ordered In<sub>0.5</sub>Ga<sub>0.25</sub>Al<sub>0.25</sub>Sb in P-4m2 | r2SCAN | harmonic average of the effective mass of holes over crystal directions: 0.076 m₀
Ba2ZnO2ClBr in I4mm | vdW-DF-C09 | harmonic average of the effective mass of holes over crystal directions: 0.747 m₀
ordered Ti<sub>0.5</sub>Zr<sub>0.5</sub>TaSi in I4mm | r2SCAN | cell volume per atom: 17.4 Å^3/atom
W2IrPt in Cmmm | r2SCAN | dimensionless electron–phonon coupling λ<sub>el</sub>-ph: 0.603 | 300 K electron mean free path: 7.360 nm
La2YTl3S3TeSe2 in P1 | rev-vdW-DF2 | ΔH<sub>f</sub>: -1.49 eV atom⁻¹
LiSc<sub>2</sub>NbO<sub>6</sub> in R3 | r2SCAN | calculated band-gap energy: 4.28 eV
Y<sub>2</sub>Zn<sub>6</sub>Ga in P-3m1 | HISS | electronic DOS in a window of about ±0.2 eV centered on the Fermi energy: 0.444 states/eV per atom
ordered Sr<sub>0.5</sub>Ca<sub>0.5</sub>AuP in P-3m1, on the lattice of SrCaAg2P2 | HSE06 | calculated band-gap energy: 0.00 eV
ordered Mg<sub>0.25</sub>Cd<sub>0.25</sub>Zn<sub>0.5</sub>Te in P-42m | r2SCAN | conduction-band effective mass: 0.13 m₀
NaAg<sub>4</sub>Br<sub>5</sub> in I4/mmm | r2SCAN | volumetric mass density: 5.783 g/cm^3 | ⟨d<sub>NN</sub>⟩: 2.884 Å | a: 4.109 Å | lattice parameter c: 29.04 Å | mean bond length between the Br site and its 6 nearest neighbours: 2.905 Å
LaScNi<sub>2</sub>Ga<sub>2</sub> in P-3m1 | MACE-MPA-0 (machine-learned potential) | bulk modulus K: 74 GPa
Sc<sub>2</sub>LuAlO<sub>6</sub> in R-3 | PBEsol (remark: doubtful) | harmonic average of the effective mass of holes over crystal directions: 1.295 m₀
Rh4AlGaSi4 in C2/m | MGGAC | electronic DOS in a window of about ±0.4 eV centered on the Fermi energy: 0.238 states/eV per atom
CdZnSSe in R3m | LDA (remark: without LO-TO splitting) | ω<sub>max</sub>(Γ): 341 cm-1
AgCdIrH<sub>6</sub> in F-43m | PET-MAD-S 1.6 (machine-learned potential) | bulk modulus K: 82 GPa
LuCuSi in P6<sub>3</sub>mc | PET-OMat-S (machine-learned potential) (remark: without LO-TO splitting) | ω<sub>max</sub>(Γ): 325 cm-1
Ca<sub>2</sub>CdZn<sub>2</sub>Te<sub>5</sub> in I-4m2 | PBEsol | ΔH<sub>f</sub>: -0.73 eV atom⁻¹
GeSi9 in Imm2 | PET-OMAD-S (machine-learned potential) | cell volume per atom: 20.3 Å^3/atom
Hf<sub>2</sub>Pb in I4/mmm | RPA@r²SCAN | ΔH<sub>f</sub>: -0.12 eV atom⁻¹
WMo<sub>2</sub>Co<sub>2</sub> in I4mm | AM05 | magnetization M: 0.35 μB/atom
Mg<sub>2</sub>ZrRh<sub>4</sub>In in P4/mmm | r2SCAN | ΔH<sub>f</sub>: -0.76 eV atom⁻¹
silicon (Si) in Ia-3, at 1.5 GPa | PBEsol | lowest optical-branch frequency at the BZ center (negative for an imaginary mode): 147.1 cm-1
LuTaSe<sub>4</sub> in C2/c | HSE06 | calculated band-gap energy: 0.50 eV
tin disulfide (SnS<sub>2</sub>) in Fd-3m, -2.4% uniaxial strain along [001] | r2SCAN | cell volume per atom: 23.5 Å^3/atom
KSrBi in F-43m | LDA | lowest optical-branch frequency at the BZ center (negative for an imaginary mode): 97.31 cm-1
CaScP in P4/nmm | PBEsol (remark: without LO-TO splitting) | ω<sub>max</sub>(Γ): 285 cm-1
CoPb<sub>2</sub>I<sub>6</sub> in C2/m | r²SCAN+rVV10 | largest single-site spin moment (m<sub>max</sub>): 2.561 Bohr magnetons
Co<sub>2</sub>AsPO<sub>8</sub> in P-1 | PET-OMAD-S+D3(BJ) (machine-learned potential) | Voigt–Reuss–Hill shear modulus: 64.37 GPa | Young's modulus (Voigt–Reuss–Hill average): 155.3 GPa | maximum zone-centre vibrational frequency of the computational cell: 734.7 cm-1 | alloy formation enthalpy from the C2/m parent compounds CoAsO<sub>4</sub> and CoPO<sub>4</sub>: 4.304 meV atom⁻¹ | ν<sub>VRH</sub>: 0.207
YLuO<sub>3</sub> in Pnma, +4.5% biaxial strain in the (001) plane | PBEsol | calculated band-gap energy: 3.87 eV
BeZn<sub>2</sub>STe<sub>2</sub> in P6<sub>3</sub>mc | PET-OMat-S+D3(BJ) (machine-learned potential) | ΔH<sub>f</sub>: -0.50 eV atom⁻¹
ordered NaAl<sub>0.5</sub>Ga<sub>0.5</sub>S<sub>2</sub> in I-42m | PBEsol | ε<sub>s</sub>: 11.7
Cu<sub>4</sub>Zn<sub>2</sub>Al in I4/mmm | r2SCAN | electronic DOS in a window of about ±0.2 eV centered on the Fermi energy: 0.257 states/eV per atom